Simulation summary

1. Mg2CoCuO6 in R3: PET-OMat-S (machine-learned potential) (remark: without LO-TO splitting) maximum zone-center phonon frequency (no LO-TO splitting) 574 cm-1
2. CdZrO3 in R-3c: DFT-PBEsol atomic volume 13 Å³ per atom
3. InAl₃S₄ in P6₃mc, (0001) plane strained biaxially by +3%: PET-MAD-S 1.6+D3(BJ) (machine-learned potential) strain energy Es 16.85 meV atom⁻¹, average in-plane stress (σxx + σyy)/2 (tensile > 0) 3.775 GPa
4. CSe₂ in Pbcn: r2SCAN+rVV10 atomic volume 29 Å³ per atom
5. SnCd₃Se₄ in Fmmm: OFR2 density of electronic states g(E) within roughly 0.4 eV on either side of the Fermi level 0.152 states/eV per atom
6. HfSn2SSe5 in P3m1, +1.5% uniaxial strain along [1-100]: HSE06+D3 calculated lowest direct band-gap energy E_dir 1.728 eV, strain energy Es 1.911 meV atom⁻¹, uniaxial stress (tension positive) 1.604 GPa
7. gamma-FeSi₂, strained +1.5% in shear between [110] and [001]: DFT-PBEsol density of electronic states g(E) within roughly 0.2 eV on either side of the Fermi level 0.871 states/eV per atom, mean Fermi speed 4.063 10⁵ m/s, strain energy Es 0.352 meV atom⁻¹, shear stress τ 0.607 GPa
8. Pd₃ZrSSe₄ in P3m1: r2SCAN+rVV10 E_form -0.6 eV per atom
9. Ca₃MgSi₆ in Pm: optB88-vdW density of electronic states g(E) within roughly 0.2 eV on either side of the Fermi level 0.159 states/eV per atom
10. C₆H₆INO in P2₁, at 1 GPa: HSE06+D3 length of lattice vector a 3.985 Å, lattice parameter b 8.928 Å, unit-cell edge length c 9.140 Å, crystallographic density Dx 2.400 g cm⁻³, avg. NN distance rNN 1.191 Å, smallest first-neighbour distance of carbon 1.080 Å
11. CsScTe₂ in Ama2: DFT-PBEsol incompressibility 7 GPa
12. Cs₂LiLuI₆ in P4/mmm, 67% unlike-species pairs, P4/mmm ordering: DFT-HSE06 energy relative to the Fm3̄m ordering 28.32 meV atom⁻¹
13. A15 V₃Sn, biaxially strained by -1.5% in the (111) plane, cell otherwise fixed: r2SCAN+SOC strain energy Es 8.027 meV atom⁻¹, average in-plane stress (σxx + σyy)/2 (tensile > 0) -5.819 GPa
14. In₃Al₃As₄Sb₂ in Cm: B1WC calculated bandgap energy 0.7 eV
15. W₂MoNi in Fm3̄m, lattice fixed to that of Ti₂MoNi: DFT-HSE06 calculated bandgap energy 0.0 eV
16. HfZr4MoSi4 in P4/m: TPSS calculated bandgap energy 0.0 eV